Computed values

Within HSE06@PBE, ordered AlP₀.₅As₀.₅ (P3m1) (under biaxial strain of +3% in the (0001) plane, other dimensions fixed) is found to have a calculated minimum direct band gap of 2.176 eV.

Within PBE+D3(BJ), ordered SnS₁.₄Se₀.₆ (P3m1) (30% unlike-species pairs, P3m1 ordering) is found to have a unit cell dimension a of 3.716 Å, a cell length c of 29.26 Å, a crystallographic density D_x of 5.007 g cm⁻³ and an average nearest-neighbour interatomic distance of 2.615 Å.

Within LDA, CO₂ (P4₂/mnm) (external pressure of 4 GPa) is found to have a calculated VBM–CBM gap of 0.9 eV.

Within MACE-MPA-0 (machine-learned potential), NiCoC₂ (P4/mmm) is found to have a minimum optical phonon frequency ω_min at the Γ point (imaginary modes negative) of -248.6 cm-1.